DFT results

| formula | symmetry | functional | static dielectric constant |
|---|---|---|---|
| ordered Cd0.5Hg0.5C2N2SeS | No. 5 | r²SCAN | 6.3 |
| K2PdF3Cl | No. 38 | r2SCAN+D3(BJ)-ATM | 5.1 |